Calculations on CsRb₃P₂Br₁₀ (Pmm2) (at 1 GPa) with MACE-MPA-0 (machine-learned potential) yield a mean atomic volume of 35.9 A^3/atom.
With PBEsol, we obtain for Ta5Al (Cmmm) a mean atomic volume of 17.3 A^3/atom.
With LDA, we obtain for ZrSi₅N₈ (I4̄) a mean atomic volume of 10.3 A^3/atom.
With r2SCAN, we obtain for Au₅Al₃ (Cmmm) a mean atomic volume of 16.4 A^3/atom.
Calculations on Ta2NbN3 (P-6) with r2SCAN yield a mean atomic volume of 11.4 A^3/atom.
With LDA, we obtain for CIN (R3m) a mean atomic volume of 23.6 A^3/atom.
Calculations on Mg₂Hf₂Sc (I4/mmm) with PET-OMat-S (machine-learned potential) yield a mean atomic volume of 22.4 A^3/atom.
With PET-MAD-S 1.6 (machine-learned potential), we obtain for Cs₃LuF₆ (Fm3̄m) a mean atomic volume of 23.5 A^3/atom.
Calculations on Ti₄AlC₂O (P6̄m2) with r2SCAN+rVV10 yield a mean atomic volume of 11.8 A^3/atom.
With r2SCAN, we obtain for In₆O (R3̄m) a mean atomic volume of 30.6 A^3/atom.
Calculations on In₂GaSe₂S (P3m1) with rev-vdW-DF2 yield a mean atomic volume of 27.0 A^3/atom.
Calculations on Ta3MoN2 (P3m1) (+1.5% biaxial strain in the (0001) plane) with HSE06 yield a mean atomic volume of 13.2 A^3/atom.